First-principles data

A C atom (in C2H5Ga; bonded to 3 H and C) of the adsorbed product of the step O-H* + O-GaEt2* → (O)2GaEt* + C2H6 (earlier: GaEt3 binds at O-H and loses Et as C2H6) on hydroxyl-terminated α-Al2O3(0001) at a bridging OH coverage of 15.3 nm⁻² (coverage 0.73 per nm²) was studied in r²SCAN+rVV10 (remark: the product may have lower forms), where its smallest bond length d(C–H) equals 1.09 angstrom, its largest bond length d(C–H) equals 1.10 angstrom, its length of the C–C bond equals 1.53 angstrom and its z − z(top heavy atom of the adsorbate-free surface) equals 3.2 angstrom.
A C atom (in C4H10GaO; bonded to 3 H and C; one of 2 alike) of the adsorbed product of the step O-GaEt2* + N2O → O-GaEt(OEt)* + N2 (earlier: GaEt3 binds at O-H and loses Et as C2H6) on hydroxylated (010) surface of β-Ga2O3 with OH densities of 5.8 nm⁻² (terminal) and 5.8 nm⁻² (bridging) (coverage 0.73 per nm²) was studied in r²SCAN+rVV10 (remark: the product may have lower forms), where its smallest bond length d(C–H) equals 1.09 angstrom, its largest bond length d(C–H) equals 1.10 angstrom, its length of the C–C bond equals 1.51 angstrom and its z − z(top heavy atom of the adsorbate-free surface) equals 1.7 angstrom.
A C atom (bonded to 3 H and C) of intact adsorbed EtSH on clean (10-10) surface of wurtzite ZnO (coverage 0.75 per nm²) was studied in r²SCAN+rVV10 (remark: at best metastable, as a reacted form is lower), where its smallest bond length d(C–H) equals 1.09 angstrom, its largest bond length d(C–H) equals 1.10 angstrom, its length of the C–C bond equals 1.51 angstrom and its z − z(top heavy atom of the adsorbate-free surface) equals 2.7 angstrom.
Within r²SCAN+rVV10, a C atom (bonded to 3 H and N; one of 8 alike) of intact adsorbed Zr(NMe2)4 on clean MgO(100) slab (coverage 0.71 per nm²) is found to have a smallest bond length d(C–H) of 1.09 angstrom, a largest bond length d(C–H) of 1.10 angstrom, a C-N bond distance of 1.46 angstrom and a z − z(top heavy atom of the adsorbate-free surface) of 3.2 angstrom.
Within r²SCAN+rVV10, a C atom (bonded to 3 H and Al; one of 2 alike) of intact adsorbed AlMe2Cl on a-Si2N2O terminated by NH2 (1.7 nm⁻²), OH (3.4 nm⁻²) and NH (3.4 nm⁻²) (coverage 0.85 per nm²) (remark: one small patch, and a learned potential made the glass; the surface is metastable, as it has a lower form) is found to have a smallest bond length d(C–H) of 1.09 angstrom, a largest bond length d(C–H) of 1.10 angstrom, a C-Al bond distance of 1.95 angstrom and a z − z(top heavy atom of the adsorbate-free surface) of 1.1 angstrom.